Calculated properties

Q: What does GGA-PBEsol give for CdMg3O4 [#25]?
A: The transverse speed of sound in a polycrystal is 3.286 km/s and the elastic Debye temperature is 476.0 K.

Q: What does PET-OMat-S (machine-learned potential) give for Co4Pt2Ni2AlSi3 [Fmm2]?
A: The transverse speed of sound in a polycrystal is 2.476 km/s and the elastic Debye temperature is 348.9 K.